Ca2AsI in No. 166
functional: HSE06, with r2SCAN's spin-orbit correction
computed absorber energy bandgap (Eg) in the photodiode: 2.09 eV